Simulation summary

| Formula | Space group | System | Theory | Remark | Result |
|---|---|---|---|---|---|
| Hf2Ti2Fe3Ir | P4mm | 2 + 2 superlattice | DFT-PBEsol | - | spin polarisation near the Fermi level 22.08 %; largest spin moment on one atom 0.548 μB; magnetocrystalline anisotropy (positive for an easy axis) -0.002 meV/atom; magnetocrystalline anisotropy per volume (positive for an easy axis) -0.024 MJ/m³; orbital moment of the most magnetic element 0.007 μB; shear modulus (Hill average) 69.09 GPa |
| BaCrNiAs2 | I-4m2 | - | DFT-PBEsol | doubtful | spin polarisation near the Fermi level 30.91 % |
| Rh2Cu3Ni3 | Pmmm, #47 | 1/1 superlattice | DFT-PBEsol | - | spin polarisation near the Fermi level -2.42 %; largest spin moment on one atom 0.072 μB |